vinyltrimethylsilane adsorbed on α-cristobalite SiO2(101) with 4.9 single silanols per nm², intact molecule, surface coverage 0.61 nm^-2 by HSE06-D3//r2SCAN+rVV10 (remark: the same calculation in r2SCAN+rVV10 missed its lab check) → adsorption energy E_ads (negative = exothermic) -0.69 eV